We ran GGA-PBEsol on diamond C(111) (θ_F = ⅔ ML, θ_H = ⅓ ML) under an applied strain of −1% and found that its ΔE_graft is 0.700 eV per site.